Calculations on tetragonal yttrium cobalt nickel silicide Y2CoNi4Si3 in P-4m2 (uniaxial [100] strain of +1%) with r²SCAN yield a magnetization M of 0.24 μ_B/atom.
Calculations on rhombohedral gold silicide Au6Si in R-3m with r²SCAN+rVV10 yield a ΔH_f of 0.14 eV per atom.
With r²SCAN, we obtain for monoclinic GaSbO4 in C2/m an electron band mass of 0.25 m_0.
Calculations on tetragonal CdGeP2 in P-4m2 with r²SCAN yield a ΔH_f of -0.08 eV per atom. As measured, CdGeP2 (I-42d) has a formation enthalpy of -97.2 kJ/mol, or -0.252 eV/atom.
Calculations on tetragonal intermetallic Zr2Pt2GaBi in I-42d ((110) plane strained biaxially by +2%) with PET-OMAD-S (machine-learned potential) yield a mean atomic volume of 21.4 Å3/atom.
With r²SCAN, we obtain for monoclinic copper silver nitride CuAg2N in C2/m a calculated band gap of 0.00 eV.
Calculations on monoclinic Sr2YBiO2Te3 in Cm ((001) plane strained biaxially by +2.4%) with HSE06 yield a lattice parameter a of 14.67 Å, a lattice parameter b of 4.383 Å, a cell length c of 9.582 Å, a theoretical density of 5.644 g/cm3, an average nearest-neighbor distance of 2.500 Å and a minimum first-shell distance around Y of 2.035 Å.
Calculations on cubic niobium selenide Nb3Se in Pm-3n with HSE06 yield a bulk modulus K of 176 GPa.
Calculations on Ni2GeS4 in Fd-3m (-1.5% biaxial strain in the (001) plane) with optB88-vdW yield a calculated band gap of 0.00 eV.
With PBEsol, we obtain for Fr2CuCl5 in P4/mmm (+0.75% biaxial strain in the (001) plane) (remark: doubtful: the k-mesh, or the interpolation on it, may be too coarse) a max. atomic spin moment m_s of 0.290 μ_B.
With PBEsol, we obtain for MgAuBi in P63/mmc a ΔH_f of -0.14 eV per atom.
With SevenNet-0 (machine-learned potential), we obtain for trigonal barium yttrium selenide BaY2Se3 in P-3m1 (P3m1-ordered, unlike-pair fraction 33%) a ΔE relative to the C2/m configuration of 0.001 meV atom⁻¹.
Calculations on tetragonal intermetallic Zr8W in I4/mmm ((001) plane strained biaxially by -1%) with PET-MAD-S 1.6 (machine-learned potential) yield a mean atomic volume of 22.2 Å3/atom.
With HSEsol, we obtain for tetragonal sodium bismuth tin oxide NaBiSn2O6 in P4/mmm a calculated band gap of 3.43 eV.
Calculations on hexagonal rubidium erbium sulfide RbErS2 in P6_3/mmc (with the lattice vectors of CsErS2) with HSE06 yield a max. atomic spin moment m_s of 2.998 μ_B.
With PBEsol, we obtain for orthorhombic intermetallic Cr4PtPdNi2 in Cmmm (P = 10 GPa) a mean atomic volume of 11.5 Å3/atom.
With r²SCAN, we obtain for RuNi3Cu4 in Cmm2 (+3.38% shear strain between [010] and [100]) a magnetization M of 0.35 μ_B/atom.
With LC-ωPBE, we obtain for tetragonal magnesium cadmium zinc sulfide MgCd6ZnS8 in P-42m (P = 1 GPa) a calculated band gap of 7.53 eV.
Calculations on hexagonal copper silver antimonide CuAg6Sb2 in P-62m with AM05 (remark: doubtful: it includes the strain energy of another functional's geometry) yield a ΔH_f of 0.18 eV per atom.
With SevenNet-0 (machine-learned potential), we obtain for Au5Co in Cmmm a lowest zone-center optical phonon frequency (negative if imaginary) of 50.72 cm^-1.
Calculations on orthorhombic intermetallic Nb3Co3Pt2 in Pmm2 with LDA yield a magnetization M of 0.32 μ_B/atom.
With PET-OMat-S (machine-learned potential), we obtain for Fe3Pt4Ga in Pmmm a mean atomic volume of 13.5 Å3/atom.
With HSE06, we obtain for tetragonal intermetallic Ta3Ni4 in I4/mmm a mean atomic volume of 13.6 Å3/atom.
Calculations on tetragonal Ni5GeAs in P4/mmm with HSE06 yield a ΔH_f of -0.29 eV per atom.
Calculations on orthorhombic intermetallic Mn3Al2Sn in Cmmm with r²SCAN (remark: doubtful) yield a ΔH_f of -0.14 eV per atom.
Calculations on TaNb2N3 in Immm (at 6 GPa) with r²SCAN yield a calculated band gap of 0.00 eV.
With r²SCAN, we obtain for rhombohedral intermetallic La4Zn2Al in R-3m a mean density of states in a window of roughly ±0.2 eV centred on E_F of 0.975 states/eV per atom.
With r²SCAN, we obtain for Hf3NbCu4 in P4/mmm a mean density of states in a window of roughly ±0.2 eV centred on E_F of 0.746 states/eV per atom and a spin polarisation of the electronic states near the Fermi level of 19.14 %.
Calculations on cubic calcium hafnium lead oxide CaHfPb2O6 in F-43m with PBEsol yield a ΔH_f of -2.04 eV per atom.
Calculations on hexagonal SnCdSeTe in P6_3mc with rev-vdW-DF2 yield a mean atomic volume of 33.5 Å3/atom.
With HSE06, we obtain for cubic intermetallic CoV in Pm-3m a mean density of states in a window of roughly ±0.2 eV centred on E_F of 0.181 states/eV per atom, a spin polarisation of the electronic states near the Fermi level of 46.73 % and a max. atomic spin moment m_s of 1.724 μ_B.
Calculations on Ta3Pt5 in Cmmm with PBEsol yield a 589 nm reflectivity of 58.83 %.